First-principles data

At the r2SCAN+rVV10 level, 1L In₂S₂Se (α-In₂Se₃ prototype, bottom→top S-In-Se-In-S) (relaxed from a polar start, fourfold metal below and sixfold above) (remark: not checked against measurements; another form is lower than the polar one) shows a VBM with respect to the top-side vacuum level (at 0.25 of the way from Γ to M) of -6.977 eV and a CBM energy at the Γ point referenced to the top-surface vacuum level of -5.812 eV. According to G0W0@ωB97X-D3(BJ)//ωB97X-D3(BJ), gaseous Ga(NEt2)3 (name: tris(diethylamido)gallium) (remark: not checked against measurements) has an ionization energy of occupied level 20, counted from the highest, degenerate levels grouped of 20.3 eV, an ionization energy of occupied level 21, counted from the highest, degenerate levels grouped of 22.5 eV, an ionization energy of occupied level 22, counted from the highest, degenerate levels grouped of 24.1 eV, an ionization energy of occupied level 23, counted from the highest, degenerate levels grouped of 25.1 eV, an ionization energy of occupied level 24, counted from the highest, degenerate levels grouped of 25.2 eV and an ionization energy of occupied level 25, counted from the highest, degenerate levels grouped of 27.2 eV.